Task: estimate the r2SCAN molecular dynamics result for the recoil ejection of H from the surface of HBr-modified Si(100) (5.1 HBr nm⁻² added to the bare p(2×2) buckled-dimer surface) (T = 0 K, cell area A = 1.18 nm², E_recoil = 3.932 eV, outward and ⊥ surface, H bound to 1 surface Si, height −1.07 Å relative to the topmost atom, single trajectory).
Answer: E_⊥(H) at t = 84.98 fs 0.09 eV and E_⊥(H) at t = 96.96 fs 0.08 eV